First-principles data

crystal & symmetry & system & functional & remark & result \\
\hline
MgZn3S4 & Pmm2 & In substituting for Mg, 1 in 4 & DFT (PBEsol) & - & total spin magnetic moment of the cell 0.923 μ_B; largest on-site spin moment 0.227 μ_B \\
(110) tetragonal MgLaYAg surface & P4mm, #99 & 5.3 Å film & DFT (PBEsol) & - & work function φ 3.62 eV \\
hexagonal YPd$_{2}$Si & P6$_{3}$/mmc, #194 & - & DFT (r2SCAN) & - & a 4.265 angstrom; c lattice constant 9.139 angstrom; density 7.607 g/cm3; nearest-neighbor distance averaged over all atoms 2.651 angstrom; shortest interatomic distance 2.556 angstrom \\
monoclinic BaN$_{3}$Cl & P2$_{1}$/m, #11 & phosphorus dopant on a nitrogen site (3-fold site), 1 in 18 & DFT (LDA) & doubtful: it includes the strain energy of another functional's geometry & substitution energy 1.45 eV \\
Sc2Rh5P2 & P4/mmm & neutral P-on-Rh antisite (14-fold site), 36-atom cell, from the pure elements & PET-OMat-S (machine-learned potential) & - & formation enthalpy -0.12 eV \\
LuYO4 & Cm & - & r2SCAN+D3(BJ)-ATM & - & calculated direct gap E$_{g}$,dir 4.375 eV \\
Nb5Si2P & Fmmm & Sb substituting for P, 1 in 4 & DFT (PBEsol) & - & electronic density of states near the Fermi level (within about 0.4 eV) 0.527 states/eV per atom \\
trigonal VHf$_{3}$TaS$_{10}$ & P3m1, #156 & neutral interstitial hafnium, 45-atom cell, from the pure elements & rVV10 & - & formation enthalpy -1.06 eV \\